DFT results

compound	case	theory	remark	result
near-interfacial C-site Si in the SiO2/4H-SiC(1-100) system	in 4H-SiC, d = 1.9 Å from interface 1, site CN = 4 (Si)	r2SCAN meta-GGA	one site in one model; the same calculation in HSE06 missed its lab check	+1/0 CTL referenced to the 4H-SiC VBM 0.00 eV
interstitial C near the interface of Al2O3 on 4H-SiC(0001)	0.5 Å into the amorphous Al2O3 from interface 2, the C face, (000-1), of 4H-SiC against Al2O3, bonded to 1 C + 3 Si at charge +2, bonded to 2 Al + 1 C + 1 Si at charge -4	HISS	one site in one model; includes a wider rearrangement of the stack; involves a charge that breaks a bond of the interface's own; not converged with the cell's size; the same calculation in HSE06 missed its lab check	0/-2 CTL referenced to the 4H-SiC VBM 1.84 eV